[r2SCAN] ordered Ta4Se0.5S0.5 (space group Cm): net magnetization = 0.00 μ_B/atom